First-principles data

Task: estimate the HISS result for tetragonal TmZnSn₂ [#129].
Answer: D(E) averaged from about 0.2 eV below to about 0.2 eV above E_F 0.352 states/eV per atom, degree of spin polarisation around E_F -3.49 % and maximum local spin moment 1.067 Bohr magnetons

Task: estimate the PBEsol result for monoclinic ordered Sn₀.₅Si₁.₅GeC [#6] (remark: doubtful: the cell and its end members may not have kept one structure).
Answer: mixing energy relative to SnSi₅C₂ and SnGe₅C₂ in the Pmm2 structure 29.06 meV atom⁻¹